Simulation summary

At the r2SCAN level, oxygen interstitial (O_i) in a-In-Ga-Zn-O with In:Ga:Zn = 1:2:1 (charge -1, with O bonded to Ga at 2.03 Å, In at 2.27 Å, In at 2.33 Å, In at 2.35 Å) (remark: a learned potential made the glass) shows a net Bader charge of that oxygen atom of -1.01 e.